crystal & symmetry & case & theory & E_vac − E_VBM [eV] \\
\hline
In2GaP3 & Imm2 & (100) surface, 8.1 Å film & RPBE & 5.21 \\
C₂GeSi₂Sn & P3m1, trigonal & (11-20)-oriented surface, 3.5 Å slab & GGA-PBE & 4.58 \\
Al₄AsP₂Sb & R3m, rhombohedral & (11-20)-oriented surface, 10.1 Å slab & r2SCAN+D3(BJ) & 5.20 \\
2H-SiC & P63mc & (10-10) surface, 13.4 Å film, hydrogen-capped & HSE06@PBE & 5.51 \\